Calculated properties

At the GGA-PBEsol level, the (1 0 0) face of mercury zinc telluride (HgZn4Te5) [Imm2] (4.3 Å film) shows an E_vac − E_VBM of 5.3 eV.

According to SCAN+rVV10, an ultrathin sheet of mercury platinum chloride (HgPtCl6) [C2/m] (3 layers) has an E_vac − E_VBM of 7.0 eV.

At the r²SCAN level, the (111) surface of L12 Ni3Sn [Pm-3m] (6.4 Å film) shows a work function Φ of 4.7 eV.

At the PET-OMat-S (machine-learned potential) level, a neutral Y vacancy in Ca3YPt4 [I4/mmm] (32-atom cell, from the pure elements) shows a defect formation energy of 4.2 eV.

According to r2SCAN+rVV10+SOC, ReMoS3Se [Cm] (remark: doubtful: the average over energy may be far from the value at the Fermi level itself, and can even change the other way) has a density of states N(E) averaged over approximately E_F ± 0.4 eV of 0.415 states/eV per atom.

According to OFR2, intermetallic La2IrRh2Hg [C2/m] (remark: doubtful: it includes the strain energy of another functional's geometry) has a ΔH_mix relative to La2Rh3Hg (R-3m) and La2Ir3Hg (R-3m) of -3.202 meV/atom.

According to PET-MAD-S 1.6 (machine-learned potential), intermetallic TaW7 [P-4m2] has an atomic volume of 16 Å3/atom.

According to PET-MAD-S 1.6 (machine-learned potential), titanium gallium carbide (Ti2GaC) [R-3m] has a B_0 of 139 GPa.

At the r2SCAN+D3(BJ) level, intermetallic Zr5TaZn4 (1 1 0) [P4/mmm] (7.1 Å film) shows a calculated E_g of 0.0 eV.

According to LDA, an aluminum-on-silicon substitution (AlSi) (site 4 of 5) in GeSi7 [Pmma] (1 in 28) (remark: doubtful: it includes the strain energy of another functional's geometry) has a substitution energy of 0.8 eV.

According to optPBE-vdW, a phosphorus-on-copper substitution (PCu) (site 2 of 2) in kesterite ZnCu2GeTe4 (12.5% P) has a calculated electronic gap between occupied and empty levels of 0.000 eV.

According to GGA-PBEsol, a palladium-on-iridium substitution (PdIr) (site 1 of 2) in intermetallic TaWIr3Co3 [Amm2] (1 in 12) has a density of states N(E) averaged over approximately E_F ± 0.4 eV of 0.715 states/eV per atom, a spin polarisation of the electronic states near the Fermi level of -1.31 %, a total spin magnetic moment of the cell of 2.296 μB and a max. atomic spin moment m_s of 0.541 μB.

At the HSE level, P substituting for N (site 1 of 4) in Y3Sc5N8 [C2/m] (1 in 16) shows a calculated largest E_g near the Fermi energy of 0.719 eV and a calculated electronic gap between occupied and empty levels of 0.719 eV.

At the HSE12 level, a palladium-on-gold substitution (PdAu) (10-fold site) in intermetallic Au2Cu2Sn [I4mm] (1 in 10) shows a density of states N(E) averaged over approximately E_F ± 0.4 eV of 0.236 states/eV per atom.

According to vdW-DF2, intermetallic MgPt4Pd4 [I4/mmm] has a density of states N(E) averaged over approximately E_F ± 0.4 eV of 1.204 states/eV per atom.

At the GGA-PBEsol level, Mo3PtS4Te4 [R3m] shows an atomic volume of 22 Å3/atom.

According to GGA-PBEsol, KSeO4 [P-1] has a B_0 of 17 GPa.

At the vdW-DF-cx level, AlGa5N3As3 [P31m] shows a density of states N(E) averaged over approximately E_F ± 0.4 eV of 0.129 states/eV per atom.

According to LDA, a neutral Al vacancy (next to 6 Al, 2 Pt and 6 Rh) in Rh5PtAl6 [Cmmm] (36-atom cell, from the pure elements) (remark: doubtful: it includes the strain energy of another functional's geometry) has a defect formation energy of 2.5 eV.

At the HSE level, the (100) surface of V2AgO6 [P-1] (13.8 Å film) (remark: doubtful) shows an E_vac − E_VBM of 7.8 eV.

According to r2SCAN+SOC, intermetallic Nb2ZnAl3 (10-10) [P63/mmc] (8.9 Å film) has a surface energy per unit area of 2.0 J/m2.

At the GGA-PBEsol level, a neutral molybdenum antisite on the tungsten site (MoW) (8-fold site) in intermetallic Ta2W3Mo2 [C2/m] (28-atom cell, from the pure elements) shows a defect formation energy of 0.0 eV.

According to HSE, a tellurium-on-phosphorus substitution (TeP) in a sheet of RhPCl2 (1 in 9) has a substitution energy of 1.7 eV.

According to HSE, intermetallic Pt4In [Imma] has a calculated E_g of 0.0 eV.

At the HSE level, a (110) thin film of lithium nickel silicide (LiNi2Si) (about 10 Å thick, with Cd for the outermost Li) shows a density of states N(E) averaged over approximately E_F ± 0.2 eV of 0.420 states/eV per atom.

According to HISS, a vanadium-on-hafnium substitution in HfAt4 [P-1] (1 in 6) (remark: doubtful) has a calculated largest E_g near the Fermi energy of 1.602 eV.

According to HSE, Mg2AgGaSe4 [I-42m] has a B_0 of 51 GPa.

At the SCAN+rVV10 level, the (1 0 0) face of calcium iridium gallium silicide (CaIr2GaSi) [P4/nmm] (4.1 Å film) (remark: doubtful) shows a density of states N(E) averaged over approximately E_F ± 0.2 eV of 0.489 states/eV per atom.

At the GGA-PBEsol level, a neutral lithium interstitial defect (Li_i) in CsClF6 [R-3] (24-atom cell, from the pure elements) shows a defect formation energy of -3.5 eV.

At the r²SCAN level, the (110) surface of Ti4AlSb [C2/m] (13.6 Å film) shows a density of states N(E) averaged over approximately E_F ± 0.2 eV of 1.046 states/eV per atom.

At the r²SCAN level, Sc4TiIn5 [P4/mmm] (remark: doubtful: two programs disagree under PBEsol) shows a density of states N(E) averaged over approximately E_F ± 0.2 eV of 0.558 states/eV per atom.

According to GGA-PBEsol, zirconium tantalum carbide (ZrTa5C6) [P2/m] has a density of states N(E) averaged over approximately E_F ± 0.4 eV of 0.301 states/eV per atom.